DFT results

ZrTi2NbN4 [P2/m] / r²SCAN / PDOS(EF) of zirconium 4d orbitals per eV per atom of Zr 0.38 / PDOS(EF) of titanium 3d orbitals per eV per atom of Ti 0.75 / PDOS(EF) of niobium 4d orbitals per eV per atom of Nb 0.87 / PDOS(EF) of nitrogen 2p orbitals per eV per atom of N 0.13
triclinic AgBr₃Pd [P1̄] / r²SCAN+rVV10 / average electron effective mass 3.20 m₀
monoclinic BBiTi₄ [P2₁/m] / r²SCAN / average volume per atom 16.4 Å³ per atom
monoclinic GeNaO₅Sb [C2/c] / HSE / calculated E_gap 4.14 eV
B-Ta2O5 [C2/c] / GW (G0W0@r²SCAN) / calculated E_gap 5.00 eV [measured: Ta2O5 (phase not stated): band gap = 3.9 eV]
triclinic Ba₂Cl₄Cu₄O₁₁Te₄ [P1̄] / r²SCAN+U / dNN(Te–O) 1.88 Å / dNN(Cu–O) 1.96 Å / dNN(Cu–Cl) 2.22 Å / dNN(Ba–O) 2.86 Å
hexagonal La₆RuSn₂ [P6̄2m] / r²SCAN / number of 5s electrons per tin atom in filled states 1.3 / EF-referenced center of mass of the occupied Sn 5s partial DOS -7.14 eV / number of 5p electrons per tin atom in filled states 2.9 / EF-referenced center of mass of the occupied Sn 5p partial DOS -1.80 eV
Tl3Bi3PaSe8 [R-3m] / r²SCAN+rVV10 / average electron effective mass 0.43 m₀
YInTe2 [C2/m] / r²SCAN+rVV10 / number of 5p electrons per tellurium atom in filled states 4.6 / tellurium 5p band centre (filled states only, valence band top at zero) -2.56 eV
YAgIn3 [I4mm] / r²SCAN / dNN(Ag–In) 2.60 Å / dNN(Y–In) 3.39 Å
hexagonal Co₃Ni [P6̄m2] / r²SCAN / real part of the relative permittivity at 633 nm -8.5 / imaginary part of the dielectric function at 633 nm 32
monoclinic Br₆GdNa₃ [P2₁/c] / r²SCAN+rVV10 / mean net atomic charge of Na from Bader analysis 0.88 e / mean net atomic charge of Gd from Bader analysis 2.01 e / mean net atomic charge of Br from Bader analysis -0.78 e